{"formula": "β-Ga2O3", "case": "(100) slab, 6.0 Å slab", "xc": "MACE-MPA-0+D3(BJ) (machine-learned potential)", "E_surf [J/m2]": 0.67}
{"formula": "HfNiSi2", "sg": "Pmn21", "case": "(100) slab, 5.8 Å slab", "xc": "SevenNet-l3i5 (machine-learned potential)", "E_surf [J/m2]": 1.29}
{"formula": "Fe2Mn", "sg": "I4/mmm", "case": "(001) surface, 15.9 Å film", "xc": "DFT (r2SCAN)", "remark": "doubtful: it includes the strain energy of another functional's geometry", "E_surf [J/m2]": 1.16}
{"formula": "SiGe2N4", "sg": "P21/m", "case": "(010) slab, 6.0 Å slab", "xc": "DFT-LDA", "remark": "doubtful: it includes the strain energy of another functional's geometry", "E_surf [J/m2]": 2.48}